First-principles data

Si (silicon), Pd_Si, charge -1, spin 1/2, about C1 symmetry, nucleus: Si with 4 Si at 2.35 to 2.36 Å, 5.97 Å from the atom with the most spin / PBEsol on HSE06 geometries (remark: not the lowest state that a search found; the ground state is unsure; the isotropic part lacks core polarization) / ²⁹Si isotropic hyperfine coupling constant -41.3 MHz / ²⁹Si anisotropic hyperfine parameter b (with A∥ = a + 2b) -3.15 MHz
amorphous silicon oxycarbide with 9% C and no H (modelled as Si42C10O64), reaction Si-C + H2O → Si-OH + H-C of one molecule with one Si-C bond, at one 1.94 Å bond picked for a low transition state, with the attacked Si bonded to 3 O and 1 C, and the leaving C to 4 Si at angles of 106°, 110° and 114° to the bond, in the product / r²SCAN+rVV10 (remark: the glass is a bond-switching model) / Bader atomic charge Q of the attacked silicon centre 3.24 e / net atomic charge of the leaving C from Bader analysis -2.12 e / AIM charge on the oxygen atom from the reactant molecule -1.47 e / Bader charge of the transferred hydrogen 0.01 e
clean Ru(0001), reaction Hf(NEtMe)4 → C12H31HfN4* + H* (by C-H scission; Hf(NEtMe)4 = tetrakis(ethylmethylamido)hafnium) at a full inhibitor layer of ethanol (bound by EtOH → C2H5O* + ½ H2; 5.7 per nm²), 1.57 nm² cell, gas at 10 Pa / transition-state theory on optB88-vdW//r²SCAN+rVV10 (remark: not checked against measurements; a product has no bond to the surface, and might desorb; an unconfirmed saddle; assumes that the H is carried off; the inhibitors move aside, over an unknown barrier; with estimated vibrations) / log10(net TOF / s⁻¹) at 150 °C, without competing reactions -15.9 / log10(net TOF / s⁻¹) at 250 °C, without competing reactions -14.2 / log10(net TOF / s⁻¹) at 350 °C, without competing reactions -13.0
gaseous Al(iPr-amd)2Cl, from the crystal with space group C2/c, 2 formula units per primitive cell, hypothetical packing copied from the Ga analogue / rev-vdW-DF2 / total dipole moment 4.69 D / Al-Cl bond length (avg.) 2.187 Å / Al-N bond length (avg.) 1.978 Å
Li-Sn compound LiSn in P2/m, #10, r2SCAN structure, axes b < a < c / r²SCAN + SOC + Boltzmann transport with a constant mean free path (remark: the same calculation in r2SCAN missed its lab check; so anisotropic that a polycrystal's value can lie far from the mean) / Hall carrier concentration nH at 295 K (from the magnitude of the mean RH) 7.06 ×10²² cm⁻³ / Hall-effect mobility at 295 K per nm of carrier mean free path 0.628 cm²/(V s)
gas-phase ion-pair formation e⁻ + iBu → iPr⁺ + CH2⁻ + e⁻, parent molecule: isobutyl radical / r²SCAN-D4//ωB97X-D3(BJ) (remark: not checked against measurements) / thermochemical threshold at 0 K 10.70 eV
asymmetric 48.9° grain boundary (1 -4 0)/(-10 -2 7) (Σ51) in bcc W / PBEsol + Landauer transport (remark: the same calculation in r2SCAN missed its lab check) / resistance–area product (RA) 1.53 fΩ m² / mean electron reflectance with the (1 -4 0) grain as the incident side 59.5 % / mean electron reflectance with the (-10 -2 7) grain as the incident side 57.8 % / Landauer conductance divided by cross-sectional area 0.3836 ×10¹⁵ S/m²
a-Si3N4 with 4.3 NH2/nm² and 4.3 NH/nm², bis(ethylcyclopentadienyl)ruthenium adsorbed on a full inhibitor layer of 1,2,4-triazole (bound by triazole + NH2* → C2H2N3* + NH3; 3.4 per nm²), less one molecule per cell,, 1.16 nm² cell / transition-state theory on HSE06-D3(BJ)//r²SCAN+rVV10 (remark: not checked against measurements; one patch of a glass that a learned potential made; the slab has a lower form; with estimated vibrations) / Arrhenius activation energy of molecular desorption at 250 °C 1.02 eV / log10 of the molecular desorption rate constant in s⁻¹ at 150 °C 6.1 / log10 of the molecular desorption rate constant in s⁻¹ at 250 °C 8.5 / log10 of the molecular desorption rate constant in s⁻¹ at 350 °C 10.0
polar orthorhombic (Pca21) ZrO2 with Pb on 3.12% of the cation sites and compensating vacancies on 1.56% of the O sites, stress-free, one quasi-random Zr31PbO63 cell, uniform polarization reversal through the tetragonal structure / HSE06 on r²SCAN+rVV10 geometries (remark: not checked against measurements) / energy barrier to polarisation reversal, ΔEb 43.0 meV per formula unit
amorphous Al2O3 with 7.2 OH per nm², C atom (in C3H7Cl2Si; bonded to 2 H, C and Si) of reacted Si(nPr)Cl3 (split into C3H7Cl2Si (on O) and Cl (with no bond to the surface)), coverage 0.90 per nm² / PBEsol ΔSCF on r²SCAN+rVV10 geometries (remark: its lab check passed, but had no case like this; one small patch, and a learned potential made the glass; the surface is metastable, as it has a lower form; other products may be lower) / C 1s core-electron binding energy (CEBE) from the adsorbate-free substrate's vacuum level on a scale anchored to one measured line 289.68 eV
reaction Si(SiH3)3-SiH3 + HF2⁻ (Si-Si cleavage, aqueous, Si cluster model), 3 further explicit waters, etchant at 1 mol/L, associative path / LC-ωPBE-D3(BJ)/SMD//B3LYP-D4 (remark: this method missed its lab check) / free energy of activation ΔG_act (25 °C, max. rise from reactants or any prior minimum) 151.5 kJ/mol / log₁₀(k_TST/s⁻¹) per bond (25 °C, [etchant] = 1 M) -13.8
gas-phase ion-pair dissociation e⁻ + HOI → IO⁺ + H⁻ + e⁻ / r²SCAN-D4//ωB97X-D3(BJ) (remark: not checked against measurements) / thermochemical threshold at 0 K 12.83 eV
substrate-free HfO2 film with a thickness of 2 cation layers, cut parallel to the (111) plane of the polar Pca21 crystal, polar axis c, with 4 × (O replaced by 2 F) on each face per 45 Å² cell, faces named by its polarization as cut / r²SCAN on r²SCAN+rVV10 geometries (remark: not checked against measurements) / bulk energy of the parent phase with respect to monoclinic P21/c bulk 61.7 meV per cation
SiH4 adsorbed on AlN(0001), with OH on three in four of the top Al atoms and H2O on the rest, coverage 1.00 per nm², intact / r²SCAN+rVV10 (remark: the slab has an unscreened polarization field; the surface is metastable, as it has a lower form) / sum of the net atomic Bader charges over the adsorbate 0.01 e / adsorption-induced change in vacuum level, ΔE_vac 0.04 eV
Rh-substituting P at the [001] symmetric tilt Σ5 (310) grain boundary in CsCl-type RhAl, one solute atom per 0.84 nm² / PBEsol (remark: not checked against measurements) / free-surface minus interface segregation energy per solute atom (Rice-Wang, negative = embrittling), with the most stable site on either fracture surface -1.58 eV
amorphous MoO3 with 4.1 OH per nm² (a model of molybdenum's native oxide), inhibitor layer of trimethoxy(propyl)silane (bound by Si(nPr)(OMe)3 → SiC5H13O2* + CH3O*), 1.46 nm² cell / rev-vdW-DF2//r²SCAN+rVV10 (remark: r2SCAN+rVV10 missed its lab check on layers' densities and losses; not fully relaxed; one patch of a glass that a learned potential made; the reference surface relaxed to a lower form) / full-layer coverage, until sites run out or further molecules gain over 0.5 eV less than the first 1.4 molecules per nm²
CH3CCH_ad → CH3CC_ad + H_ad on δ-Ni2Si (100) (Ni-terminated, axes b < a < c) / harmonic transition-state theory on r²SCAN+rVV10//rev-vdW-DF2 (remark: the same calculation in rev-vdW-DF2 missed its lab check on barriers) / log10 of the forward rate coefficient in s⁻¹ at 200 °C 3.5 / log10 of the forward rate coefficient in s⁻¹ at 300 °C 5.2 / log10 of the forward rate coefficient in s⁻¹ at 400 °C 6.4 / log10 of the reverse reaction rate per site in s⁻¹ at unit coverages and 300 °C 7.2 / common logarithm of the reaction probability per molecule striking the surface from the gas at 300 °C 0.0
isolated Li⁰–Bi⁰ atom pair, lowest electronic state found, relative to the separate atoms / scalar-relativistic LDA (remark: not checked against measurements; lacks spin-orbit coupling, which matters here) / interatomic potential at 1.3 Å 12.23 eV / interatomic potential at 1.4 Å 8.289 eV / interatomic potential at 1.5 Å 5.631 eV / interatomic potential at 1.6 Å 3.825 eV / interatomic potential at 1.8 Å 1.168 eV / interatomic potential at 2 Å -0.370 eV
iPrOH adsorbed on α-quartz SiO2(0001) with 9.7 geminal silanols per nm², coverage 0.70 per nm², intact / RPBE-D3//r²SCAN+rVV10 (remark: the same calculation in r2SCAN+rVV10 missed its lab check) / electronic adsorption energy ΔE_ads, exothermic negative -0.60 eV
Ca-Ag compound CaAg in Cmcm, #63, r2SCAN structure, axes a < c < b / LAK + Boltzmann transport with a constant mean free path (remark: the same calculation in r2SCAN missed its lab check) / Hall carrier concentration nH at 295 K (from the magnitude of the mean RH) 16.8 ×10²² cm⁻³ / Hall-effect mobility at 295 K per nm of carrier mean free path 0.281 cm²/(V s)
InP (indium(III) phosphide) in P63mc, #186, slip by 1/3[-12-10] on (10-10), between atomic planes 2.41 Å apart / r2SCAN / magnitude of the slip vector 4.169 Å
gaseous Ti(NH2)4⁻, doublet, anion of: tetraamidotitanium / ωB97X-D3(BJ) / charge on the Ti atom from Hirshfeld population analysis (HPA) 0.33 e / stockholder (Hirshfeld) charge on each amido group -0.33 e / Ti Hirshfeld spin population 0.89 / Hirshfeld spin population on each NH2 ligand 0.03
gas-phase reaction Hf(CH3O)(MeCp)2(CH3) + B(OH)(OSiH3)2 → Hf(OB(OSiH3)2)(CH3O)(MeCp)(CH3) + MeCpH, second reactant: a molecular model of boron's hydroxyl; surface modeled: silica; MeCpH: 1-methylcyclopentadiene / transition-state theory with Eckart tunneling on PBE0-D3(BJ)//ωB97X-D3(BJ) (remark: not checked against measurements; part of the path wasn't followed, so the barrier may be higher) / base-10 logarithm of the limiting high-pressure rate constant k∞ in cm³ molecule⁻¹ s⁻¹ at 100 °C -24.9 / base-10 logarithm of the limiting high-pressure rate constant k∞ in cm³ molecule⁻¹ s⁻¹ at 200 °C -23.3 / base-10 logarithm of the limiting high-pressure rate constant k∞ in cm³ molecule⁻¹ s⁻¹ at 300 °C -22.2 / base-10 logarithm of the limiting high-pressure rate constant k∞ in cm³ molecule⁻¹ s⁻¹ at 400 °C -21.3
hydrogenated amorphous silicon carbonitride (SiCN:H) with 39% H (modelled as Si36N22C28H54), reaction Si-H + H2O → Si-OH + H2 of one molecule with one Si-H bond, lowest found in a search over such bonds / rev-vdW-DF2 on r²SCAN+rVV10 geometries (remark: barely checked against measurements; the glass is a bond-switching model; probably about 0.2 eV too low, to judge by coupled cluster on molecules) / transition-state energy relative to the gas-phase molecule and pristine glass 1.08 eV
surface reaction HCHO* → CH2* + O* on the Si-terminated PtSi(011) surface (axes b < a < c) / r²SCAN+rVV10//rev-vdW-DF2 (remark: the same calculation in rev-vdW-DF2 missed its lab check) / activation energy (Ea) relative to the adsorbed reactant state 1.08 eV / TS energy vs. gas-phase reactant -1.27 eV
4H-SiC in P63mc, interstitial F, 4H polytype, charge -1, atom: F with 3 Si at 1.87 Å and 6 C at 2.26 to 2.29 Å, part of the defect / r2SCAN / ground-state q_Bader(F) -0.98 e
RuAl (ruthenium aluminide) in Pm-3m, #221, Ti_Ru, rich limits set by the pure elements or spontaneous vacancies, ignoring other compounds / PBEsol on r²SCAN geometries (remark: not checked against measurements) / defect formation energy of dissolved Ti, Ru-rich chemical potentials, bulk Ti reference 0.13 eV / defect formation energy of dissolved Ti, Al-rich chemical potentials, bulk Ti reference -1.12 eV
N on O's site in amorphous Ga-Zn oxide (Ga:Zn = 1:1), charge +1, as N bonded to an O, with O bonded to Zn at 1.94 Å, Ga at 2.31 Å, and N bonded to Ga at 1.87 Å, Zn at 1.97 Å, Ga at 1.97 Å / r2SCAN (remark: a learned potential made the glass) / bond length d(O-N) 1.511 Å / highest harmonic vibrational frequency of the defect atoms (host fixed) 804 cm⁻¹ / QTAIM charge of that O atom -0.88 e / QTAIM charge of that N atom -0.96 e
gaseous ReBr2, name: rhenium dibromide / ωB97M-V without VV10//ωB97X-D3(BJ) (remark: not checked against measurements) / isotropic static electronic polarizability 12.8 Å³
Pb2ZrTiO6 (PZT 50/50) in R3m, #160, P_i / HSE06 (remark: a lower state may be missing; an unsure finite-size correction; the host's gap is unsure; this method missed its lab check) / (5+/3+) defect level above the top of the valence band 1.99 eV / (5+/3+) defect level below the bottom of the conduction band 1.94 eV
amorphous-phase InGaZnO4, In atom (bonded to 6 O; 3.67 Å from the defect) at interstitial H (charge -1; as H on metal; nearest metals In at 1.9 Å, Zn at 2.1 Å, Ga at 2.1 Å, Zn at 2.3 Å and In at 3.1 Å) / r2SCAN (remark: such values missed their lab check, which had only other elements; a learned potential made the glass; usually not the lowest form at this charge) / QCC C_Q for In-115 -236 MHz / η (EFG) 0.75
one Re atom on a substrate-free 1H-WS2 single layer with an isolated S vacancy in the upper atomic plane of S, where it lands from above, in a periodic sheet of 80 atoms / HSE06+rVV10 on r²SCAN+rVV10 geometries / HOMO energy relative to the vacuum level on the atom's side -5.86 eV / bottom empty electronic level, measured from the vacuum level on the side where the atom sits -3.68 eV